| Crystal | Symmetry | Functional | Result |
|---|---|---|---|
| V3TeI4Br3 | P1 | r²SCAN+U+rVV10 | electron mass within layers 5.2 m_e; electron density of states mass 4.4 m_e; effective density of conduction states at 300 K 2.3e+20 per cm³; distance to the next conduction band of its spin 0.13 eV; distance to the conduction bottom of the other spin 1.46 eV; hole mass 2.5 m_e |
| TaNb4Se2S2 | C2/m | DFT-r2SCAN | plasma frequency 3.22 eV; rms Fermi velocity 3.97 ×10⁵ m/s; resistivity times mean free path 21.1 ×10⁻¹⁶ Ω m²; lowest plasma frequency 2.71 eV; highest plasma frequency 3.94 eV; resistivity times mean free path along best axis 14.3 ×10⁻¹⁶ Ω m² |